First-principles data

We ran LDA on ilmenite-type CuVO3 (#148) and found that its formation energy from the elements is -2.02 eV per atom.
When ZrAgSn (#216) is calculated with GGA-PBEsol, the elastic-constant Debye temperature T_D is 243.3 K.
We ran WC on RhPd (#141) and found that its calculated bandgap is 0.00 eV.
We ran rigid-ion Morse (force field) on ordered Ba0.75Sr0.25O (#221) (remark: doubtful: the cell and its end members may not have kept one structure) and found that its excess enthalpy over a mechanical mixture of Fm-3m BaO and Fm-3m SrO is 26.71 meV/atom.
When ordered Si0.125Ge0.875 (#115) is calculated with HSE, the formation energy from the elements is 0.01 eV per atom.
When SrMgAu2Ga2 (P-3m1) is calculated with HSE, the cell volume per atom is 21.7 Å^3/atom.
We ran HSE on ordered Cd0.75Hg0.25Te (#160) (+1.5% axial strain in the [1-100] direction) (remark: without LO-TO splitting) and found that its maximum zone-center phonon frequency (no LO-TO splitting) is 154 cm⁻¹.
When Ba2AuAs (#166) is calculated with GGA-PBEsol (remark: doubtful), the hole effective mass m_h* harmonically averaged over directions is 0.702 m0.
When MoN2 (P-6m2) (-3% biaxial strain in the (0001) plane, other dimensions held) is calculated with PET-MAD-S 1.6 (machine-learned potential), the lowest ω_opt(Γ) (< 0 if imaginary) is 559.4 cm⁻¹.
We ran GGA-PBEsol on Sc2RuNi (#123) and found that its near-Fermi-level density of states (DOS, window half-width ≈ 0.2 eV) is 0.413 states/eV per atom, its shear modulus (VRH average) is 63.63 GPa, its E_VRH is 165.1 GPa, its elastic constant C11 is 247.0 GPa, its elastic constant C12 is 88.09 GPa and its elastic constant C13 is 81.07 GPa.
We ran HSE on Ba2PI (#164) and found that its calculated direct band gap is 2.151 eV.
When Sc2AsSe (#166) is calculated with GGA-PBEsol, the near-Fermi-level density of states (DOS, window half-width ≈ 0.2 eV) is 0.406 states/eV per atom, the average v_F is 5.831 10⁵ m/s, the shear modulus (VRH average) is 56.95 GPa, the E_VRH is 141.0 GPa, the elastic constant C11 is 163.2 GPa and the elastic constant C12 is 46.40 GPa.
We ran r²SCAN on BaSr2Ga3Sn3H3 (#146) and found that its calculated direct band gap is 0.777 eV.
When VHfMoC3 (#164) is calculated with PET-OMAD-S (machine-learned potential), the lowest ω_opt(Γ) (< 0 if imaginary) is 78.67 cm⁻¹.
We ran PET-OMAD-S (machine-learned potential) on SrMgCu2Ga2 (#164) and found that its elastic constant C44 is 27.58 GPa, its VRH Poisson's ratio is 0.245, its polycrystalline longitudinal sound velocity is 4.320 km s⁻¹, its v_t (polycrystal) is 2.511 km s⁻¹ and its elastic-constant Debye temperature T_D is 310.1 K.
When Ba2Pt2SnSbGe4 (#38) is calculated with r²SCAN, the formation energy from the elements is -0.69 eV per atom.